[r2SCAN+rVV10] hydroxylated monoclinic HfO2(-111), with 2.3 terminal OH and 2.3 bridging OH per nm², Sn atom (bonded to 4 N, and to O of the surface) of intact adsorbed Sn(NMe2)4, coverage 0.76 per nm² (remark: at best metastable, as a reacted form is lower): shortest Sn–N bond length = 2.07 angstrom, distance from Sn to its farthest bonded N neighbor = 2.16 angstrom, bond length between adsorbate Sn and surface O = 2.36 angstrom, z coordinate relative to the highest non-hydrogen atom of the slab without adsorbate = 1.4 angstrom